DFT results

Neutral antisite Ru on the Mo sublattice (next to 2 C and 1 N) in Ru$_{2}$Mo$_{2}$CN (space group Pm, #6) (36-atom cell, from the pure elements) was studied in r2SCAN meta-GGA, where its formation energy equals 0.84 eV. Within DFT (PBEsol), a neutral Ge vacancy in Ti10Ge3Si3 (space group P-62m) (32-atom cell, from the pure elements) is found to have a formation energy of 4.12 eV. Within HSE06 hybrid DFT, a neutral missing O atom (next to 1 Mo) in In$_{2}$MoSbO$_{8}$ (space group Cmmm, #65) (24-atom cell, from the pure elements) (remark: not the ground state) is found to have a formation energy of 4.16 eV. Neutral antisite As on the Te sublattice (site 2 of 2) in La$_{8}$AsP$_{3}$Te$_{4}$ (space group R$\bar{3}$m, #166) (32-atom cell, from the pure elements) was studied in DFT (PBEsol), where its formation energy equals 0.52 eV. Within r2SCAN meta-GGA, a neutral P-on-As antisite in In3P2As (space group P63mc) (36-atom cell, from the pure elements) is found to have a formation energy of 0.00 eV. Within TM, a neutral missing Ge atom in Ga$_{3}$PtSc$_{2}$YGe$_{2}$ (space group Amm2, #38) (36-atom cell, from the pure elements) (remark: doubtful: it includes the strain energy of another functional's geometry) is found to have a formation energy of 1.69 eV. A neutral H interstitial defect in ScKSe$_{2}$ (space group R$\bar{3}$m, #166) (28-atom cell, from the pure elements) was studied in DFT (PBEsol), where its formation energy equals 1.49 eV. Neutral antisite Ga on the Ti sublattice (next to 10 Ga and 2 Ti) in Ga$_{5}$Ti$_{3}$ (space group Pmmm, #47) (32-atom cell, Ga-rich) was studied in PET-OMAD-S (machine-learned potential), where its formation energy equals 0.53 eV.